First-principles data

## monoclinic HfO2, Ca–W complex (CaHf–WHf), charge -2, spin 1, about C1 symmetry, nucleus: Hf with 7 O at 2.06 to 2.25 Å, 3.41 Å from the atom with the most spin
HSE06 results
remark: hardly checked against measurements for such a metal; the isotropic part lacks core polarization
A_iso(¹⁷⁷Hf): 7.09 MHz
axial part (A∥ − A_iso)/2 of the ¹⁷⁷Hf hyperfine tensor: -0.22 MHz